Computed values

GGA-PBEsol gives tetragonal NbTiN$_2$ [P4/mmm] a D$_{calc}$ of 7.046 g/cm3, an average nearest-neighbor distance ⟨d$_{NN}$⟩ of 2.149 Å, a unit-cell parameter a of 3.040 Å, a cell parameter along the c axis of 4.306 Å and a minimum distance from Nb to any other atom of 2.149 Å. GGA-PBE gives orthorhombic GeWO$_5$ [Amm2] a D$_{calc}$ of 6.221 g/cm3, an average nearest-neighbor distance ⟨d$_{NN}$⟩ of 1.877 Å, a unit-cell parameter a of 3.727 Å, a b of 3.768 Å, a cell parameter along the c axis of 12.79 Å and an average nearest-neighbor distance at the 5-coordinate Ge site of 1.913 Å. GGA-PBEsol gives rhombohedral PbZrMn$_2$O$_6$ [R3] a D$_{calc}$ of 7.142 g/cm3, an average nearest-neighbor distance ⟨d$_{NN}$⟩ of 2.001 Å, a unit-cell parameter a of 5.322 Å, a cell parameter along the c axis of 14.34 Å and an average nearest-neighbor distance at the 6-coordinate Pb site of 2.521 Å. GGA-PBEsol predicts that rhombohedral MoTiC$_2$ [R$\bar{3}$m] has a D$_{calc}$ of 6.988 g/cm3, an average nearest-neighbor distance ⟨d$_{NN}$⟩ of 2.147 Å, a unit-cell parameter a of 3.033 Å, a cell parameter along the c axis of 15.02 Å and an average nearest-neighbor distance at the 6-coordinate Ti site of 2.142 Å. GGA-PBEsol predicts that wurtzite AlSb [P63mc] has a D$_{calc}$ of 4.235 g/cm3, an average nearest-neighbor distance ⟨d$_{NN}$⟩ of 2.663 Å, a unit-cell parameter a of 4.341 Å, a cell parameter along the c axis of 7.147 Å and an average nearest-neighbor distance at the 4-coordinate Sb site of 2.666 Å. Measurements on AlSb (cubic, F-43m) find a density of 4.26 g/cm³ (298 K). GGA-PBEsol gives tetragonal SnPbCs$_2$Cl$_6$ [P4/m] a D$_{calc}$ of 3.969 g/cm3, an average nearest-neighbor distance ⟨d$_{NN}$⟩ of 2.935 Å, a unit-cell parameter a of 7.725 Å, a cell parameter along the c axis of 5.640 Å and an average nearest-neighbor distance at the 2-coordinate Cl site of 2.807 Å. GGA-PBEsol predicts that monoclinic In$_2$PdNi [C2/m] has a D$_{calc}$ of 8.899 g/cm3, an average nearest-neighbor distance ⟨d$_{NN}$⟩ of 2.644 Å, a unit-cell parameter a of 10.76 Å, a b of 8.810 Å, a cell parameter along the c axis of 5.377 Å and a conventional unit cell angle β of 119.9 °. GGA-PBEsol gives Li2PbO2 [P212121] a D$_{calc}$ of 6.327 g/cm3, an average nearest-neighbor distance ⟨d$_{NN}$⟩ of 1.974 Å, a unit-cell parameter a of 5.268 Å, a b of 5.936 Å, a cell parameter along the c axis of 8.497 Å and an average nearest-neighbor distance at the 4-coordinate Li site of 2.066 Å.